LAK on r²SCAN geometries gives a Zn atom (neighbours O at 1.96, 2.00, 2.01 and 2.07 Å; nearest metal In at 2.95 Å; 2.26 Å from the defect) at an O vacancy holding one H (charge 0; as H on metal; the missing O was bonded to 2 In, 1 Ga and 1 Zn; nearest metals Ga at 2.1 Å, In at 2.2 Å, Zn at 2.3 Å, In at 2.3 Å and Zn at 3.3 Å) in InGaZnO4 in the amorphous phase (remark: a learned potential made the glass; the structure isn't a minimum in HSE06; it may ionize in a larger cell; this form is never the stable one in HSE06) a local s spin magnetization inside the PAW sphere of 0.004 electrons, a n_p↑ − n_p↓ within the atomic PAW sphere of 0.006 electrons and a d-orbital spin population in the atom's PAW sphere of 0.012 electrons.